Calculated properties

crystal, symmetry, case, method, result
CaBiO₃, "P2₁/c, No. 14", -, HISS, theoretical energy gap 2.10 eV
Ba₂PdPtS₁₂, "P-1, No. 2", -, GGA-PBEsol, cell volume per atom 28.5 Å^3/atom
TiPt₃Te₈, "P-3m1, No. 164", "Sb substitutional on Pt (Sb_Pt) (site 1 of 2), 1 in 12", r²SCAN+D3(BJ), substitution energy 1.50 eV
Ba₂IrCuS₄O₂, "C2/m, No. 12", -, MACE-MPA-0 (machine-learned potential), cell volume per atom 20.5 Å^3/atom